Simulation summary

DFT (r2SCAN) gives a sheet of In6Te3SeS2 a mixing energy relative to isostructural In2TeSe and In2TeS sheets of -1.070 meV per atom. MACE-MPA-0 (machine-learned potential) gives a 2D sheet of In6Te3Se2S a mixing energy relative to isostructural In2TeSe and In2TeS sheets of 1.280 meV per atom. PET-OMat-S (machine-learned potential) predicts that a sheet of In8Te4Se3S (remark: doubtful: the cell and its end members may not have kept one structure) has a mixing energy relative to isostructural In2TeSe and In2TeS sheets of -0.447 meV per atom. PBE+D3(BJ) gives a 2D sheet of In8Te4SeS3 (remark: doubtful: it includes the strain energy of another functional's geometry) a mixing energy relative to isostructural In2TeSe and In2TeS sheets of -0.509 meV per atom. DFT (PBEsol) gives a 2D sheet of In4Te2SeS (remark: doubtful: the cell and its end members may not have kept one structure) a mixing energy relative to isostructural In2TeSe and In2TeS sheets of -0.490 meV per atom.